First-principles data

| formula | symmetry | theory | result |
|---|---|---|---|
| Zr$_8$ZnC$_4$ | I4/m | r2SCAN meta-GGA | unscreened plasma frequency 2.45 eV; rms band velocity at the Fermi level 2.73 ×10⁵ m/s; resistivity–mean free path product (ρλ) 23.7 ×10⁻¹⁶ Ω m²; minimum plasma frequency 2.08 eV; largest principal plasma frequency 3.07 eV; ρλ product along the best axis 15.6 ×10⁻¹⁶ Ω m² |
| Ti2MoAu2 | Cmmm | r2SCAN meta-GGA | absorption cross section per particle volume (C$_{abs}$/V) for a small sphere immersed in water, 400 to 700 nm 11 μm²/μm³; absorption cross section per particle volume (C$_{abs}$/V) for a small sphere immersed in water, 700 to 1350 nm 3.9 μm²/μm³ |